1. Ba1 Ga1 H1 Sn1 (P3m1, trigonal): G0W0@r²SCAN (with r²SCAN's spin-orbit coupling added) calculated least direct gap by G0W0 with spin-orbit coupling 0.66 eV, calculated excess of the least direct gap over the band gap by G0W0 with spin-orbit coupling 0.00 eV
2. RbSbB2O6 (Cc): G0W0@r²SCAN (with r²SCAN's spin-orbit coupling added) calculated least direct gap by G0W0 with spin-orbit coupling 6.31 eV, calculated excess of the least direct gap over the band gap by G0W0 with spin-orbit coupling 0.28 eV
3. Ag1 Li1 O1 (I4/mmm, tetragonal): G0W0@r²SCAN (with r²SCAN's spin-orbit coupling added) calculated least direct gap by G0W0 with spin-orbit coupling 3.12 eV, calculated excess of the least direct gap over the band gap by G0W0 with spin-orbit coupling 0.50 eV
4. ordered KTa0.5Nb0.5O3 (Cm, monoclinic): G0W0@r²SCAN (with r²SCAN's spin-orbit coupling added) calculated least direct gap by G0W0 with spin-orbit coupling 3.96 eV, calculated excess of the least direct gap over the band gap by G0W0 with spin-orbit coupling 0.25 eV
5. tetragonal AgI (P4/nmm): G0W0@r²SCAN (with r²SCAN's spin-orbit coupling added) calculated least direct gap by G0W0 with spin-orbit coupling 2.52 eV, calculated excess of the least direct gap over the band gap by G0W0 with spin-orbit coupling 0.00 eV
6. Ba5 H2 I4 O2 (Cmcm, orthorhombic): G0W0@r²SCAN (with r²SCAN's spin-orbit coupling added) calculated least direct gap by G0W0 with spin-orbit coupling 5.54 eV, calculated excess of the least direct gap over the band gap by G0W0 with spin-orbit coupling 0.00 eV
7. Cd2SeCl2 (P3m1): G0W0@r²SCAN (with r²SCAN's spin-orbit coupling added) calculated least direct gap by G0W0 with spin-orbit coupling 1.52 eV, calculated excess of the least direct gap over the band gap by G0W0 with spin-orbit coupling 0.00 eV
8. Ga1 Ge1 Se1 (R-3m, rhombohedral): G0W0@r²SCAN (with r²SCAN's spin-orbit coupling added) calculated least direct gap by G0W0 with spin-orbit coupling 1.26 eV, calculated excess of the least direct gap over the band gap by G0W0 with spin-orbit coupling 0.00 eV
9. Al1 Ba1 H5 (Pna21, orthorhombic): G0W0@r²SCAN (with r²SCAN's spin-orbit coupling added) calculated least direct gap by G0W0 with spin-orbit coupling 4.86 eV, calculated excess of the least direct gap over the band gap by G0W0 with spin-orbit coupling 0.18 eV
10. BaCaTe2 (R-3m): G0W0@r²SCAN (with r²SCAN's spin-orbit coupling added) calculated least direct gap by G0W0 with spin-orbit coupling 3.58 eV, calculated excess of the least direct gap over the band gap by G0W0 with spin-orbit coupling 0.88 eV
11. Cs2 H6 Rh1 Tl1 (Fm-3m, cubic): G0W0@r²SCAN (with r²SCAN's spin-orbit coupling added) calculated least direct gap by G0W0 with spin-orbit coupling 2.60 eV, calculated excess of the least direct gap over the band gap by G0W0 with spin-orbit coupling 0.14 eV
12. TeO2 (Pnma): G0W0@r²SCAN (with r²SCAN's spin-orbit coupling added) calculated least direct gap by G0W0 with spin-orbit coupling 4.47 eV, calculated excess of the least direct gap over the band gap by G0W0 with spin-orbit coupling 0.06 eV
13. PbBOF3 (P21): G0W0@r²SCAN (with r²SCAN's spin-orbit coupling added) calculated least direct gap by G0W0 with spin-orbit coupling 7.22 eV, calculated excess of the least direct gap over the band gap by G0W0 with spin-orbit coupling 0.46 eV
14. Al2 Be1 Po4 (I-4, tetragonal): G0W0@r²SCAN (with r²SCAN's spin-orbit coupling added) calculated least direct gap by G0W0 with spin-orbit coupling 1.17 eV, calculated excess of the least direct gap over the band gap by G0W0 with spin-orbit coupling 0.00 eV
15. Ba1 Pb2 S3 (Immm, orthorhombic): G0W0@r²SCAN (with r²SCAN's spin-orbit coupling added) calculated least direct gap by G0W0 with spin-orbit coupling 1.81 eV, calculated excess of the least direct gap over the band gap by G0W0 with spin-orbit coupling 0.03 eV
16. Ba1 Hg2 O2 (C2/m, monoclinic): G0W0@r²SCAN (with r²SCAN's spin-orbit coupling added) calculated least direct gap by G0W0 with spin-orbit coupling 3.08 eV, calculated excess of the least direct gap over the band gap by G0W0 with spin-orbit coupling 0.00 eV